Simulation summary

C8H18N2Te4 [C2/m] (+0.75% biaxial strain in the (100) plane) was studied in HSE12, where its calculated minimum direct band gap equals 1.979 eV and its m_h* (harmonic average over directions) equals 0.991 m_0. Within SOGGA, VRhTe [F-43m] is found to have a net magnetic moment μ of 0.7 μB per atom. triclinic Br3 I1 [P-1, triclinic] (at 4 GPa) was studied in DFT (LDA), where its calculated minimum direct band gap equals 0.730 eV. tetragonal Be1 Ge1 Na2 O4 [I-4, tetragonal] (in the BeAg2GeO4 lattice) was studied in DFT (PBEsol), where its elastic tensor component C33 equals 88.71 GPa, its elastic tensor component C44 equals 66.46 GPa, its isotropic Poisson ratio (VRH) equals 0.274, its polycrystalline longitudinal sound velocity equals 6.380 km s⁻¹, its transverse sound velocity v_t of the polycrystalline aggregate equals 3.563 km s⁻¹ and its θ_D from the mean sound velocity equals 520.9 K. Within DFT (PBEsol), tetragonal Ge2 Hf3 [P4/mbm, tetragonal] is found to have a volume of 18 A^3/atom. Within PBE0-1/3, tetragonal Se2 Te1 Zn3 [I-4m2, tetragonal] (+2% [100] uniaxial strain) is found to have a calculated minimum direct band gap of 3.132 eV and a median photon energy hν for optical transitions of 7.175 eV. Within TASK, BaLuO6I [P312] (remark: doubtful) is found to have a m_h* (harmonic average over directions) of 6.172 m_0. Within PET-MAD-S 1.6 (machine-learned potential), double perovskite Ca2LaNbO6 (-1% [001] uniaxial strain) is found to have a volume of 14 A^3/atom. tetragonal Fe2 La1 O5 Sr1 [P4/mmm, tetragonal] was studied in DFT (r2SCAN), where its density of states within about 0.2 eV of the Fermi energy equals 0.229 states/eV per atom, its spin polarisation in the vicinity of the Fermi level equals -61.52 % and its highest spin magnetic moment among all atomic sites equals 3.713 Bohr magnetons. Within hybrid DFT (HSE06), trigonal Bi1 Br6 Cd1 K1 [P312, trigonal] is found to have a heat of formation of -1.2 eV per atom. Within DFT (PBEsol), Y3TiSn2N2 [P3m1] is found to have a density of states within about 0.2 eV of the Fermi energy of 0.441 states/eV per atom, an arithmetic mean of the Voigt and Reuss shear moduli of 65.53 GPa, a polycrystalline Young's modulus (Hill) of 163.9 GPa, an elastic tensor component C11 of 188.4 GPa, an elastic tensor component C12 of 67.85 GPa and an elastic tensor component C13 of 65.32 GPa. Within DFT (r2SCAN), CsTlLi2Br4 [I-42m] is found to have a heat of formation of -1.6 eV per atom. Within DFT (PBEsol), monoclinic Hf1 N4 Ru1 Ti1 Zr1 [P2/m, monoclinic] ((001)-plane biaxial strain: +4.5%, cell clamped out of plane) is found to have a density of states within about 0.2 eV of the Fermi energy of 0.809 states/eV per atom, a strain energy per atom of 75.20 meV per atom and a mean in-plane stress σ_∥ (positive = tensile) of 23.28 GPa. monoclinic As4 Ge1 Sn1 Te8 [C2/m, monoclinic] was studied in rev-vdW-DF2, where its volume equals 28 A^3/atom. Within PET-MAD-S 1.6+D3(BJ) (machine-learned potential), orthorhombic Ga1 N3 Sc1 Y1 [Imm2, orthorhombic] is found to have a volume of 12 A^3/atom. orthorhombic O4 Pb2 Si1 [Pnma, orthorhombic] was studied in DFT (r2SCAN), where its lattice constant a equals 7.454 Å, its cell parameter along the b axis equals 5.522 Å, its unit-cell edge length c equals 10.47 Å, its calculated density equals 7.805 g/cm^3, its average nearest-neighbour interatomic distance equals 1.823 Å and its shortest O nearest-neighbour distance equals 1.627 Å. Measurements on O4 Pb2 Si1 (monoclinic) find a density of 7.6 g/cm³ (298 K). wurtzite CuH was studied in PBEsol+D3, where its effective mass of electrons equals 0.42 m_0. orthorhombic Pt1 Si2 [Pnnm, orthorhombic] was studied in DFT (r2SCAN), where its θ_D from the mean sound velocity equals 393.4 K. Within Vashishta (force field), beta-cristobalite SiO2 [I-42d, tetragonal] (shear strain of +4.5% between the [100] and [001] directions) is found to have a strain energy per atom of 1.786 meV per atom and a shear stress component of 0.886 GPa. Within DFT (PBEsol), PuTe [Pm-3m] is found to have a θ_D from the mean sound velocity of 205.9 K. Within vdW-DF2, LaLuAl2O6 [P4/mmm] is found to have a volume of 11 A^3/atom. orthorhombic Hg1 Li2 S2 Se2 Si1 [Aem2, orthorhombic] was studied in PBE0 (remark: doubtful: it includes the strain energy of another functional's geometry), where its relative energy E_rel (reference: Fmm2 ordering) equals -0.442 meV per atom. Within DFT (r2SCAN), SrPr2Sc2O7 [I4/mmm] is found to have a net magnetic moment μ of 0.3 μB per atom. Within rVV10, triclinic C2H6N10S2 [P-1, triclinic] (+0.5% (001) biaxial strain) is found to have a strain energy per atom of 0.077 meV per atom and a mean in-plane stress σ_∥ (positive = tensile) of 0.207 GPa. Within DFT (r2SCAN), orthorhombic O6 Si2 Sn1 [C222, orthorhombic] (ordering with C222 symmetry, 33% of pairs unlike) is found to have a volume of 16 A^3/atom. Within r²SCAN+rVV10, Al3Ga4N4P3 [Imm2] is found to have a calculated minimum direct band gap of 0.343 eV. monoclinic Nb1 Pt2 S4 Se2 [C2/m, monoclinic] (at 6 GPa) was studied in SCAN+rVV10, where its density of states within about 0.2 eV of the Fermi energy equals 0.434 states/eV per atom. hexagonal Ba1 In1 Zn1 [P63/mmc, hexagonal] was studied in DFT (r2SCAN), where its density of states within about 0.4 eV of the Fermi energy equals 0.501 states/eV per atom and its energy difference ΔE with respect to the C2/m phase equals 5.81 meV per atom. monoclinic Cl4 Mn1 Sr1 [P2/m, monoclinic] (up-up-down spin configuration) was studied in DFT (LDA), where its highest spin magnetic moment among all atomic sites equals 4.442 Bohr magnetons and its energy difference ΔE with respect to the FM-initialised solution equals -0.723 meV per Mn atom. Within MACE-MPA-0 (machine-learned potential), tetragonal Ba1 O6 Sr1 Ta2 [P4/mmm, tetragonal] is found to have an elastic tensor component C44 of 51.79 GPa, an isotropic Poisson ratio (VRH) of 0.317, a polycrystalline longitudinal sound velocity of 5.680 km s⁻¹, a transverse sound velocity v_t of the polycrystalline aggregate of 2.941 km s⁻¹ and a θ_D from the mean sound velocity of 409.1 K. rhombohedral Cu2 S1 Te1 [R3m, rhombohedral] (at 4.5 GPa) was studied in DFT (PBEsol), where its volume equals 19 A^3/atom. orthorhombic Si1 Te1 [Cmc21, orthorhombic] was studied in DFT (LDA) (remark: doubtful: the gap is so narrow that the bands may be inverted), where its effective mass of electrons equals 0.19 m_0.